Computed values

At the RPBE//rev-vdW-DF2 level, the reaction RuO(PhEt)* → RuO* + PhEt* on Ru(10-15) (PhEt: ethylbenzene) (remark: this method puts whole depositions too far uphill) shows a reaction energy relative to isolated adsorbed species, without coadsorbate interactions of -0.41 eV.

According to rev-vdW-DF2//r2SCAN+rVV10, the reaction SiMe2(C2H4CF3)(NMe2) → C7H15F3NSi* + H* (by C-H scission; SiMe2(C2H4CF3)(NMe2) = (dimethylamino)dimethyl(3,3,3-trifluoropropyl)silane) on bare Mo(110) slab (1.12 nm² of surface per supercell) (remark: not checked against measurements) has an E(adsorbed products) − E(separated reactants) of -2.00 eV.